Simulation summary

## ferroelectric orthorhombic HfO2, (Si_Hf + Va_O) complex, charge -3, spin 1/2, on the O site with 3 Hf at a mean 2.10 Å, about C1 symmetry, nucleus: Hf with 6 O at 2.03 to 2.23 Å, 3.14 Å from the atom with the most spin
r2SCAN on HSE06 geometries results
remark: the electron may be partly the host's own
integrated spin magnetization in the atom's Voronoi volume: 0.238 electrons

## alpha-Al2O3, Re_Al, charge +1, spin 3/2, about C3 symmetry, nucleus: Re with 6 O at 1.98 to 2.02 Å, part of the defect and with the most spin
PBEsol on HSE06 geometries results
integrated spin magnetization in the atom's Voronoi volume: 2.121 electrons

## Si, (Au_Si + Sn_Si) complex, charge +1, spin 1, about C3v symmetry, nucleus: Sn with 3 Si at 2.54 Å and 1 Au at 2.70 Å, part of the defect, 2.7 Å from the atom with the most spin
r2SCAN on HSE06 geometries results
remark: the ground state is unsure
integrated spin magnetization in the atom's Voronoi volume: 0.014 electrons

## bixbyite Y2O3, (Zr_Y + O_i) complex, charge 0, spin 1/2, on the Y site with 6 O at a mean 2.28 Å, about C1 symmetry, nucleus: Y with 7 O at 2.23 to 2.52 Å, 2.52 Å from the atom with the most spin
r2SCAN on HSE06 geometries results
remark: this charge is never the stable one
integrated spin magnetization in the atom's Voronoi volume: 0.005 electrons

## HfZrO4 (Pc), Sr_Hf, polar orthorhombic phase, Hf and Zr in alternate (001) planes, charge -1, spin 1/2, about C1 symmetry, nucleus: Hf with 7 O at 2.04 to 2.25 Å, 3.15 Å from the atom with the most spin
PBEsol on HSE06 geometries results
remark: this charge is never the stable one
integrated spin magnetization in the atom's Voronoi volume: -0.004 electrons

## 4H-SiC (P63mc), Be on Si's site next to Sc on Si's site, 4H polytype, charge 0, spin 1/2, on the quasi-cubic site of Si and the quasi-cubic site of Si, about C1 symmetry, nucleus: Si with 4 C at 1.85 to 1.90 Å, 4.01 Å from the atom with the most spin, mean of 2 alike
HSE06 hybrid DFT results
integrated spin magnetization in the atom's Voronoi volume: 0.007 electrons
s-orbital spin population in the atom's PAW sphere: 0.002 electrons
l = 1 component of the spin population in the atom's PAW sphere: 0.004 electrons

## AlN, (Sc_Al + Si_Al) complex, charge 0, spin 1/2, about C1 symmetry, nucleus: Si with 4 N at 1.71 to 1.79 Å, part of the defect, 3.18 Å from the atom with the most spin
r2SCAN on HSE06 geometries results
integrated spin magnetization in the atom's Voronoi volume: 0.015 electrons

## A-La2O3, Y_La, charge +1, spin 1/2, about C1 symmetry, nucleus: La with 7 O at 2.32 to 2.78 Å, 2.78 Å from the atom with the most spin
HSE06 hybrid DFT results
integrated spin magnetization in the atom's Voronoi volume: -0.003 electrons
d-projected spin magnetization within the atom's PAW sphere: -0.002 electrons

## InP, (Si_In + Va_In) complex, charge -1, spin 1/2, about C1 symmetry, nucleus: In with 4 P at 2.54 to 2.57 Å, 2.55 Å from the atom with the most spin
PBEsol on HSE06 geometries results
integrated spin magnetization in the atom's Voronoi volume: 0.008 electrons

## zinc-blende GaP, Tc substitutional on Ga, charge -1, spin 1/2, about C3v symmetry, nucleus: P with 4 Ga at 2.35 to 2.36 Å, 5.88 Å from the atom with the most spin, mean of 3 alike
r2SCAN on HSE06 geometries results
integrated spin magnetization in the atom's Voronoi volume: 0.009 electrons

## Ge, C_i, at the measured lattice, charge +1, spin 1/2, about C2v symmetry, nucleus: Ge with 4 Ge at 2.44 to 2.45 Å, 7.31 Å from the atom with the most spin, mean of 4 alike
DD-PBE0 on HSE06 geometries results
integrated spin magnetization in the atom's Voronoi volume: 0.005 electrons

## orthorhombic Si2N2O (Cmc2_1), (C_N + P_Si) complex, charge +1, spin 1/2, about C1 symmetry, nucleus: P with 1 O at 1.56 Å, 2 N at 1.63 to 1.65 Å and 1 C at 1.73 Å, part of the defect, 1.73 Å from the atom with the most spin
PBEsol on HSE06 geometries results
integrated spin magnetization in the atom's Voronoi volume: 0.018 electrons

## quartz (SiO2) (P3_221), (Al_Si + Na_i) complex, charge -1, spin 1/2, about C1 symmetry, nucleus: Si with 4 O at 1.65 to 1.78 Å, with the most spin
DD-PBE0 on HSE06 geometries results
remark: this charge is never the stable one
integrated spin magnetization in the atom's Voronoi volume: 0.571 electrons

## hafnon (HfSiO4), (Al_Si + H_i) complex, charge -1, spin 1/2, about C1 symmetry, nucleus: Si with 4 O at 1.63 to 1.64 Å, 1.95 Å from the atom with the most spin
r2SCAN on HSE06 geometries results
remark: this charge is never the stable one
integrated spin magnetization in the atom's Voronoi volume: 0.001 electrons

## ZnO, (Ag_Zn + Li_Zn) complex, charge -1, spin 1/2, about Cs symmetry, nucleus: Ag with 4 O at 2.02 to 2.31 Å, part of the defect and with the most spin
HSE06 hybrid DFT results
integrated spin magnetization in the atom's Voronoi volume: 0.435 electrons
s-orbital spin population in the atom's PAW sphere: 0.006 electrons
l = 1 component of the spin population in the atom's PAW sphere: 0.002 electrons
d-projected spin magnetization within the atom's PAW sphere: 0.402 electrons

## zincblende SiGe (F-43m), Au_Si, an ordered alloy, charge +1, spin 1, about C1 symmetry, nucleus: Ge with 3 Si at 2.39 to 2.40 Å and 1 Au at 2.50 Å, 2.5 Å from the atom with the most spin
DD-PBE0 on HSE06 geometries results
remark: the ground state is unsure
integrated spin magnetization in the atom's Voronoi volume: 0.225 electrons

## rutile TiO2 (P4_2/mnm), Ir_Ti, charge 0, spin 1/2, about C2h symmetry, nucleus: Ir with 6 O at 1.96 to 2.02 Å, part of the defect and with the most spin
DD-PBE0 on HSE06 geometries results
integrated spin magnetization in the atom's Voronoi volume: 0.619 electrons

## monoclinic ZrO2 (P21/c), vanadium (V, which isn't a vacancy) on Zr's site, charge +2, spin 1/2, about C1 symmetry, nucleus: Zr with 7 O at 2.03 to 2.23 Å, 2.22 Å from the atom with the most spin
r2SCAN on HSE06 geometries results
remark: a lower, rearranged state exists
integrated spin magnetization in the atom's Voronoi volume: -0.011 electrons

## GaAs, (N_As + O_As) complex, charge 0, spin 1/2, about Cs symmetry, nucleus: Ga with 1 N at 2.03 Å and 3 As at 2.48 to 2.50 Å, 3.38 Å from the atom with the most spin
r2SCAN on HSE06 geometries results
remark: this charge is never the stable one
integrated spin magnetization in the atom's Voronoi volume: 0.014 electrons

## β-Si3N4, substitutional vanadium on the silicon site, charge -2, spin 3/2, about Cs symmetry, nucleus: Si with 4 N at 1.65 to 1.77 Å, 3.0 Å from the atom with the most spin, mean of 2 alike
DD-PBE0 on HSE06 geometries results
integrated spin magnetization in the atom's Voronoi volume: 0.016 electrons

## rutile SnO2, (N_O + N_O) complex, charge +1, spin 1/2, about C1 symmetry, nucleus: Sn with 5 O at 2.03 to 2.08 Å and 1 N at 2.13 Å, 2.13 Å from the atom with the most spin
PBEsol on HSE06 geometries results
remark: this charge is never the stable one
integrated spin magnetization in the atom's Voronoi volume: -0.003 electrons

## antiferrodistortive SrTiO3, Cr_Ti, charge -1, spin 3/2, about C1 symmetry, nucleus: Ti with 6 O at 1.86 to 2.05 Å, 3.84 Å from the atom with the most spin, mean of 3 alike
DD-PBE0 on HSE06 geometries results
remark: some of the distortion may be the host's own; its structure isn't quite that of the measured centre
integrated spin magnetization in the atom's Voronoi volume: 0.013 electrons

## rutile GeO2 (P42/mnm), F on O's site next to N on O's site, charge +1, spin 1/2, about C2v symmetry, nucleus: F with 3 Ge at 2.01 to 2.07 Å, part of the defect, 2.46 Å from the atom with the most spin
r2SCAN on HSE06 geometries results
integrated spin magnetization in the atom's Voronoi volume: -0.003 electrons

## GaN, (Al_Ga + Mn_Ga) complex, charge -1, spin 5/2, about C1 symmetry, nucleus: Mn with 4 N at 2.07 to 2.08 Å, part of the defect and with the most spin
DD-PBE0 on HSE06 geometries results
integrated spin magnetization in the atom's Voronoi volume: 4.525 electrons